Simulation summary

Formula & Case & Theory & Remark & Result \\
\hline
clean (110) facet of W & reaction Ta(NtBu)(NMe2)3 → C10H26N4Ta* + H* (by C-H scission; Ta(NtBu)(NMe2)3 = (tert-butylimido)tris(dimethylamido)tantalum) at a full inhibitor layer of aniline (bound by aniline → C6H6N* + ½ H2; 2.7 per nm²), less one molecule per cell,, 1.48 nm² slab cell, gas phase at 10 Pa & transition-state theory on rev-vdW-DF2//r²SCAN+rVV10 & not checked against measurements; with estimated vibrations & common logarithm of the rate coefficient for the reverse process (per second) at 250 °C 5.0; log10 of the reactive sticking coefficient at 250 °C -6.4 \\
pristine (100) surface of TiN & reaction C5H13O2Si* + H2O → C5H14O3Si + H* at a full inhibitor layer of trimethoxy(propyl)silane (bound by Si(nPr)(OMe)3 → SiC5H13O2* + CH3O*; 1.7 per nm²), 1.78 nm² slab cell, gas phase at 10 Pa & transition-state theory on rev-vdW-DF2//r²SCAN+rVV10 & r2SCAN+rVV10 missed its lab check on layers' densities and losses; its electronic state is in doubt; other bonds change too & common logarithm of the rate coefficient for the reverse process (per second) at 250 °C 2.9; Arrhenius activation energy for product desorption into the gas phase at 250 °C 0.90 eV; log10 k$_{des}$ (k$_{des}$ in s⁻¹) for the gaseous product at 250 °C 12.5 \\
clean (110) facet of Mo & reaction Ru(EtCp)(dmpd) → C14H19Ru* + H* (by C-H scission; Ru(EtCp)(dmpd) = (2,4-dimethylpentadienyl)(ethylcyclopentadienyl)ruthenium), 1.12 nm² slab cell, gas phase at 10 Pa & transition-state theory on rev-vdW-DF2//r²SCAN+rVV10 & this method missed its lab check on sticking probabilities; a lower path may exist & common logarithm of the rate coefficient for the reverse process (per second) at 250 °C 2.8; log10 of the reactive sticking coefficient at 250 °C 0.0 \\
clean (111) facet of Cu & reaction HfCp(NMe2)3 → C11H22HfN3* + H* (by C-H scission; HfCp(NMe2)3 = (cyclopentadienyl)tris(dimethylamido)hafnium) at a full inhibitor layer of thiophene (bound by thiophene → C4H3S* + ½ H2; 4.7 per nm²), 1.48 nm² slab cell, gas phase at 10 Pa & transition-state theory on r²SCAN+rVV10 & not checked against measurements; a product has no bond to the surface, and might desorb; with estimated vibrations & common logarithm of the rate coefficient for the reverse process (per second) at 250 °C 6.5 \\
non-crystalline HfO$_2$ with 6.7 surface OH groups per square nanometer & reaction HfCl4 → HfCl3* + Cl* at a full inhibitor layer of butyl(dimethylamino)dimethylsilane (bound by SiMe2(nBu)(NMe2) + H* → SiC6H15* + C2H7N; 2.5 per nm²), 1.19 nm² slab cell, gas phase at 10 Pa & transition-state theory on HSE06-D3(BJ)//r²SCAN+rVV10 & not checked against measurements; from a constrained structure, not a true saddle; in the adsorbed product the ligand only bridges to the surface; one patch of a glass that a learned potential made; other bonds change too; the top may be a constrained point on the way into the layer; the top of the way in, as none of the reaction's own was located; with estimated vibrations & common logarithm of the rate coefficient for the reverse process (per second) at 250 °C -9.8 \\
wurtzite CoO(0001) with 5.7 bridging OH per nm² (a model of cobalt's native oxide) & reaction SiMe2(NMe2)2 → SiMe2(NMe2)* + NMe2* (SiMe2(NMe2)2 = bis(dimethylamino)dimethylsilane), 1.40 nm² cell, gas at 10 Pa & transition-state theory on rev-vdW-DF2//r²SCAN+rVV10 & this method missed its lab check on sticking probabilities; this method nearly closes the oxide's gap & common logarithm of the rate coefficient for the reverse process (per second) at 250 °C -0.2 \\